## gas-phase reaction CH3C(CH2)OH → CH3C(CH2)O + H
PBE0-D3(BJ) results
ΔH_r(T = 298 K): 339.2 kJ/mol
reaction entropy at 298 K and 1 bar: 125 J/(mol K)

## *CH2C → *CHC + *H on NbSi2(10-12) (Si-terminated)
optB88-vdW//rev-vdW-DF2 results
remark: the same calculation in rev-vdW-DF2 missed its lab check
energy barrier for the surface reaction from the adsorbed initial state: 0.76 eV

## AsGa (space group F-43m), Ga vacancy at the Ga core of the 90° Shockley partial, Burgers vector 1/6⟨112⟩, line along ⟨110⟩, glide plane (111), core structure: glide set, with the double-period reconstruction, one defect per 16.0 Å of line
r2SCAN meta-GGA results
distance from the dislocation core center to the most stable site, q = +1: 0.9 Å
excess Voronoi volume, in the undecorated dislocation core, of the lowest-energy site for defect charge +1: -0.3 %

## bare W(110) versus amorphous Si3N4 with 4.3 NH2 and 4.3 NH per nm², initial uptake of tetrakis(ethylmethylamido)hafnium after the inhibitor (dimethylamino)trimethylsilane (100 Pa; a full layer wherever it stays), precursor at 10 Pa
transition-state theory on rev-vdW-DF2//r2SCAN+rVV10 (no better than guessing on published processes) results
remark: this method missed its lab check on sticking probabilities; first steps on ideal surfaces, not a film's selectivity; one patch of a glass that a learned potential made; the slab has a lower form; this approach missed its lab check on selectivity; uptake on W(110) may be too high
log10 of the ratio of the uptake rate on W(110) to that on Si3N4 at 150 °C: -16.7
log10 of the ratio of the uptake rate on W(110) to that on Si3N4 at 250 °C: -14.0
log10 of the ratio of the uptake rate on W(110) to that on Si3N4 at 350 °C: -12.1

## interstitial Ta in amorphous Ti42Si8N50, geometry-optimized from the largest cavities, site average
r2SCAN meta-GGA results
remark: a learned potential made the glass
Bader charge of Ta at rest: 1.83 e
Ta Bader volume at the local minimum: 13.1 Å^3
m_Ta at the local minimum: 0.0 μ_B
nearest-neighbour distance from Ta at its equilibrium position: 2.04 Å

## monoclinic P21/c Hf0.5Zr0.5O2 with 18.8% cation-site Nd doping and 4.69% of O sites vacant for charge compensation, fully relaxed, single Hf13Zr13Nd6O61 SQS
r2SCAN+rVV10 results
remark: not checked against measurements; the polar phase is strongly distorted; a more distorted form of the stress-free monoclinic phase is lower
total energy relative to the ferroelectric orthorhombic phase (Pca21): 45.9 meV per formula unit

## bare Cu(111), inhibitor layer of trimethylamine (bound by NMe3 → C3H8N* + ½ H2), 1.48 nm² cell
r2SCAN+rVV10 results
remark: this method missed its lab check on layers' densities and losses; this layer may not form
ΔE_rxn per added molecule, 0 → 0.7 nm⁻²: -0.06 eV
ΔE_rxn per added molecule, 0.7 → 1.3 nm⁻²: 0.02 eV
ΔE_rxn per added molecule, 1.3 → 2 nm⁻²: 0.06 eV

## In–Hf pair (neutral atoms, isolated), lowest potential curve found, separated-atom asymptote set to zero
scalar-relativistic MP2 results
remark: not checked against measurements
interaction potential at an internuclear distance of 0.45 Å: 5429.5 eV
interaction potential at an internuclear distance of 1 Å: 260.5 eV

## RuAl(110) / cubic 3C-SiC(111) (Si-terminated) coincidence interface containing interstitial C, area per solute 1.64 nm², supercell with 13:20 surface cells, rotation angle 16.1°, in-plane strains in SiC of 0.8% and -1.3%
DFT (PBEsol) results
remark: not checked against measurements; an idealized interface, with no sites tried inside the SiC
lowest segregation energy relative to an interstitial site in bulk RuAl (negative = favored): -0.07 eV

## amorphous Si3N4 with 4.3 NH2 and 4.3 NH per nm², reaction N-H* + HfCp(NMe2)3 → N-Hf(C5H5)(NMe2)2* + HNMe2 (HfCp(NMe2)3 = (cyclopentadienyl)tris(dimethylamido)hafnium) at a full inhibitor layer of methanesulfonic acid (bound by MeSO3H + NH2* → CH3SO3* + NH3; 3.4 per nm²), less one molecule per cell,, 1.16 nm² cell, gas at 10 Pa
transition-state theory on r2SCAN+rVV10 results
remark: not checked against measurements; a spectator ligand has slipped on or left its metal; its edge-sharing tetrahedra may be unusually reactive; no saddle was found; one patch of a glass that a learned potential made; the products lie above the transition state; the slab has a lower form; with estimated vibrations
log10(r_net / s⁻¹) per site at 150 °C, competing reactions neglected: -17.3
log10(r_net / s⁻¹) per site at 250 °C, competing reactions neglected: -14.8
log10(r_net / s⁻¹) per site at 350 °C, competing reactions neglected: -13.1

## the reaction CH3N(CH2)CH3* → CH3N(CH2)CH2* + H* on Al-terminated RuAl(100)
r2SCAN+rVV10//rev-vdW-DF2 results
remark: the same calculation in rev-vdW-DF2 missed its lab check
energy barrier for the surface reaction from the adsorbed initial state: 1.40 eV

## amorphous InGaZnO4 of low density (5.24 g/cm³), O atom (bonded to 2 In, 1 Ga and 1 Zn; 3.64 Å from the defect) at interstitial H (charge -1; as a hydroxyl; nearest metals In at 2.5 Å, In at 2.7 Å, Zn at 2.8 Å, In at 2.8 Å and In at 3.1 Å)
r2SCAN meta-GGA results
remark: such values missed their lab check; a learned potential made the glass; metals trap two of the electrons, and in HSE06 such forms are almost never as stable as charge +1; includes a lasting rearrangement of the glass
¹⁷O QCC (C_Q): 5.80 MHz
quadrupolar asymmetry parameter η_Q: 0.67

## single Mg-for-Ir substitution 0.6 Å under the terminating Si plane of IrSi(011), magnesium atom shifts off its nominal site on relaxing, crystal axes b < a < c
RPBE on rescaled rev-vdW-DF2 geometries results
remark: the same calculation in rev-vdW-DF2 missed its lab check on pure metals
substitution energy of Mg for Ir relative to bulk Mg and bulk Ir: 0.32 eV
E_seg (vs. equivalent site 3.5 Å deep, negative when this site is preferred): -0.31 eV

## tetragonal (P42/nmc) HfO2 with Gd on 6.25% of the cation sites and Nb on 6.25% of the cation sites, stress-free, one quasi-random Hf28Gd2Nb2O64 cell
r2SCAN+rVV10 results
remark: this method missed its lab check; the tetragonal cell is distorted, and is tetragonal only on average; linear only in small fields
average clamped static dielectric constant: 40.4
smallest principal component of the clamped static dielectric tensor: 20.5
ε_2^S (static, ε_1^S ≤ ε_2^S ≤ ε_3^S, principal values): 49.9
largest principal static dielectric constant at fixed strain: 50.9

## amorphous indium zinc oxide with an atomic In:Zn ratio of 2:1, In atom (neighbours O at 2.05, 2.08, 2.16, 2.17 and 2.28 Å; nearest metal Zn at 3.07 Å; 2.37 Å from the defect) at interstitial H (charge +1; as a hydroxyl; nearest metals In at 2.4 Å, In at 2.7 Å, In at 2.8 Å, In at 2.9 Å and In at 3.3 Å)
LAK on r2SCAN geometries results
remark: such values missed their lab check, which had only other elements; a learned potential made the glass
¹¹⁵In quadrupole coupling C_Q (eQV_zz/h): -333 MHz
quadrupolar asymmetry parameter η_Q: 0.36

## theta-Al2O3 (space group C2/m), vacancy of Al, charge 0, spin 3/2, on the Al site with 4 O at a mean 1.77 Å, about C2 symmetry, nucleus: O with 4 Al at 1.81 to 2.03 Å, 2.63 Å from the atom with the most spin, mean of 4 alike
PBEsol on HSE06 geometries results
remark: the ground state is unsure
¹⁷O Fermi contact term: -1.47 MHz
electron–nuclear dipolar coupling constant T for ¹⁷O (A∥ = A_iso + 2T): -2.47 MHz
nuclear quadrupole coupling constant of ¹⁷O: -0.91 MHz
integrated spin magnetization in the atom's Voronoi volume: 0.043 electrons